Q: What does r²SCAN give for YPdSn in No. 189?
A: The average DOS within approximately ±0.2 eV of the Fermi level is 0.336 states/eV per atom, the arithmetic mean of the Voigt and Reuss shear moduli is 46.94 GPa, the Hill-averaged Young's modulus is 122.2 GPa, the single-crystal elastic constant C11 is 166.1 GPa, the single-crystal elastic constant C12 is 61.57 GPa and the single-crystal elastic constant C13 is 84.67 GPa.

Q: What does vdW-DF-C09 give for MoAs2 in No. 12 (C2/m starting geometry)?
A: The average DOS within approximately ±0.2 eV of the Fermi level is 0.368 states/eV per atom.

Q: What does HSE03 give for Ni8Sn in No. 139 (+3% isotropic strain within the (001) plane) (remark: doubtful: the cell isn't fully relaxed)?
A: The average DOS within approximately ±0.2 eV of the Fermi level is 0.340 states/eV per atom, the spin polarization near the Fermi level is -23.03 %, the largest single-site spin moment (m_max) is 0.864 μB, the strain energy is 5.444 meV per atom and the mean biaxial stress (tension positive) is 0.964 GPa.

Task: estimate the vdW-DF3-opt2 result for Sn4S5 in No. 87.
Answer: average DOS within approximately ±0.2 eV of the Fermi level 0.445 states/eV per atom

Task: estimate the r2SCAN+rVV10 result for TaTiSi in No. 63.
Answer: average DOS within approximately ±0.2 eV of the Fermi level 0.755 states/eV per atom

Q: What does GGA-PBEsol give for V2Ru3Zn in P4/mmm (-2.4% uniaxial strain along [001])?
A: The average DOS within approximately ±0.2 eV of the Fermi level is 0.682 states/eV per atom, the strain energy is 6.454 meV per atom and the uniaxial normal stress (compression negative) is -6.505 GPa.

Task: estimate the optB86b-vdW result for SrCaBr2 in R-3m (+3% uniaxial strain along [1-100], other dimensions held).
Answer: average DOS within approximately ±0.2 eV of the Fermi level 0.609 states/eV per atom and mean magnitude of the group velocity on the Fermi surface 3.257 10⁵ m/s

Task: estimate the SOGGA result for In2Al2N3As in No. 6 (-1% isotropic strain within the (001) plane).
Answer: average DOS within approximately ±0.2 eV of the Fermi level 0.130 states/eV per atom, strain energy 2.135 meV per atom and mean biaxial stress (tension positive) -2.153 GPa